Q: What does HSE06-D3(BJ)//r²SCAN+rVV10 give for the reaction O-SiI3* + NH3 → O-SiI2(NH2)* + HI (co-reactant's ligand exchange; following O-H* + SiI4 → O-SiI3* + HI; the grafted Si is bonded to one O of the surface) on α-cristobalite SiO2(101) with 4.9 single silanols per nm² (1.63 nm² cell) (remark: not checked against measurements)?
A: The reactant E_ad (negative for exothermic adsorption) is -0.74 eV, the energy of reaction ΔE_r (reactants and products both separated) is 0.04 eV, the final-state energy with the by-product desorbed, referenced to the isolated reactants (best site found) is -0.04 eV, the reaction energy from isolated reactants to adsorbed products (before desorption) is -0.47 eV and the desorption energy of the gas-phase product is 0.51 eV.